Computed values

Zn<sub>2</sub>Pt<sub>5</sub>Pd<sub>2</sub> (C2/m) was studied in DFT-r2SCAN, where its C<sub>abs</sub>/V of a small sphere in water (400–700 nm) equals 14 μm²/μm³ and its C<sub>abs</sub>/V of a small sphere in water (700–1350 nm) equals 3.2 μm²/μm³. PtNiP (Pmn2<sub>1</sub>) was studied in DFT-r2SCAN, where its C<sub>abs</sub>/V of a small sphere in water (400–700 nm) equals 14 μm²/μm³ and its C<sub>abs</sub>/V of a small sphere in water (700–1350 nm) equals 5.7 μm²/μm³. Within DFT-r2SCAN, Pd<sub>7</sub>As (Fm-3m) is found to have a C<sub>abs</sub>/V of a small sphere in water (400–700 nm) of 14 μm²/μm³ and a C<sub>abs</sub>/V of a small sphere in water (700–1350 nm) of 3.2 μm²/μm³. Within DFT-r2SCAN, Sn<sub>3</sub>InAg<sub>4</sub>La<sub>2</sub> (P-4m2) is found to have a C<sub>abs</sub>/V of a small sphere in water (400–700 nm) of 17 μm²/μm³ and a C<sub>abs</sub>/V of a small sphere in water (700–1350 nm) of 6.3 μm²/μm³. Within DFT-r2SCAN, Al<sub>2</sub>PdLa (Cmcm) is found to have a C<sub>abs</sub>/V of a small sphere in water (400–700 nm) of 21 μm²/μm³ and a C<sub>abs</sub>/V of a small sphere in water (700–1350 nm) of 5.2 μm²/μm³. Nb<sub>6</sub>CP<sub>2</sub> (C2/m) was studied in DFT-r2SCAN, where its C<sub>abs</sub>/V of a small sphere in water (400–700 nm) equals 11 μm²/μm³ and its C<sub>abs</sub>/V of a small sphere in water (700–1350 nm) equals 4.1 μm²/μm³. Within DFT-r2SCAN, Pt<sub>3</sub>Zr<sub>5</sub> (P6<sub>3</sub>/mcm) is found to have a C<sub>abs</sub>/V of a small sphere in water (400–700 nm) of 15 μm²/μm³ and a C<sub>abs</sub>/V of a small sphere in water (700–1350 nm) of 5.0 μm²/μm³. InTiHfN (P-3m1) was studied in DFT-r2SCAN, where its C<sub>abs</sub>/V of a small sphere in water (400–700 nm) equals 14 μm²/μm³ and its C<sub>abs</sub>/V of a small sphere in water (700–1350 nm) equals 4.7 μm²/μm³. Within DFT-r2SCAN, NbNi6Al (P-6m2) is found to have a C<sub>abs</sub>/V of a small sphere in water (400–700 nm) of 10 μm²/μm³ and a C<sub>abs</sub>/V of a small sphere in water (700–1350 nm) of 3.0 μm²/μm³. Sr3In2Ga9 (Immm) was studied in DFT-r2SCAN, where its C<sub>abs</sub>/V of a small sphere in water (400–700 nm) equals 11 μm²/μm³ and its C<sub>abs</sub>/V of a small sphere in water (700–1350 nm) equals 4.9 μm²/μm³. Within DFT-r2SCAN, Zn<sub>2</sub>La<sub>3</sub>Si<sub>4</sub> (C2/m) is found to have a C<sub>abs</sub>/V of a small sphere in water (400–700 nm) of 16 μm²/μm³ and a C<sub>abs</sub>/V of a small sphere in water (700–1350 nm) of 5.0 μm²/μm³. Within DFT-r2SCAN, Mo<sub>6</sub>NbTa (Amm2) is found to have a C<sub>abs</sub>/V of a small sphere in water (400–700 nm) of 10 μm²/μm³ and a C<sub>abs</sub>/V of a small sphere in water (700–1350 nm) of 3.6 μm²/μm³. Within DFT-r2SCAN, YIn5 (Cmmm) is found to have a C<sub>abs</sub>/V of a small sphere in water (400–700 nm) of 8.0 μm²/μm³ and a C<sub>abs</sub>/V of a small sphere in water (700–1350 nm) of 2.2 μm²/μm³. IrFe<sub>4</sub>MnSi<sub>2</sub> (P-4m2) was studied in DFT-r2SCAN, where its C<sub>abs</sub>/V of a small sphere in water (400–700 nm) equals 15 μm²/μm³ and its C<sub>abs</sub>/V of a small sphere in water (700–1350 nm) equals 5.7 μm²/μm³. Pb<sub>2</sub>Rh (I4/mcm) was studied in DFT-r2SCAN, where its C<sub>abs</sub>/V of a small sphere in water (400–700 nm) equals 13 μm²/μm³ and its C<sub>abs</sub>/V of a small sphere in water (700–1350 nm) equals 3.8 μm²/μm³. Within DFT-r2SCAN, TaScB<sub>3</sub> (Cmcm) is found to have a C<sub>abs</sub>/V of a small sphere in water (400–700 nm) of 13 μm²/μm³ and a C<sub>abs</sub>/V of a small sphere in water (700–1350 nm) of 7.7 μm²/μm³. Within DFT-r2SCAN, NiTeSe3 (C2/m) is found to have a C<sub>abs</sub>/V of a small sphere in water (400–700 nm) of 18 μm²/μm³ and a C<sub>abs</sub>/V of a small sphere in water (700–1350 nm) of 4.7 μm²/μm³. AlCu<sub>2</sub>AgSe<sub>4</sub> (I-42m) was studied in DFT-r2SCAN, where its C<sub>abs</sub>/V of a small sphere in water (400–700 nm) equals 6.6 μm²/μm³ and its C<sub>abs</sub>/V of a small sphere in water (700–1350 nm) equals 35 μm²/μm³. PtPdNb (Pmmm) was studied in DFT-r2SCAN, where its C<sub>abs</sub>/V of a small sphere in water (400–700 nm) equals 10 μm²/μm³ and its C<sub>abs</sub>/V of a small sphere in water (700–1350 nm) equals 4.4 μm²/μm³. Within r2SCAN+rVV10, simple cubic polonium is found to have a C<sub>abs</sub>/V of a small sphere in water (400–700 nm) of 1.4 μm²/μm³ and a C<sub>abs</sub>/V of a small sphere in water (700–1350 nm) of 0.21 μm²/μm³. Ga<sub>4</sub>AuPd<sub>3</sub>Ba<sub>2</sub> (P-4m2) was studied in DFT-r2SCAN, where its C<sub>abs</sub>/V of a small sphere in water (400–700 nm) equals 31 μm²/μm³ and its C<sub>abs</sub>/V of a small sphere in water (700–1350 nm) equals 4.4 μm²/μm³. CoWP (P2<sub>1</sub>/m) was studied in DFT-r2SCAN, where its C<sub>abs</sub>/V of a small sphere in water (400–700 nm) equals 11 μm²/μm³ and its C<sub>abs</sub>/V of a small sphere in water (700–1350 nm) equals 4.1 μm²/μm³. Within r2SCAN+rVV10, PuSb (P4/mmm) is found to have a C<sub>abs</sub>/V of a small sphere in water (400–700 nm) of 15 μm²/μm³ and a C<sub>abs</sub>/V of a small sphere in water (700–1350 nm) of 4.5 μm²/μm³. Ni<sub>2</sub>LaAsP (P4/nmm) was studied in DFT-r2SCAN, where its C<sub>abs</sub>/V of a small sphere in water (400–700 nm) equals 16 μm²/μm³ and its C<sub>abs</sub>/V of a small sphere in water (700–1350 nm) equals 7.9 μm²/μm³.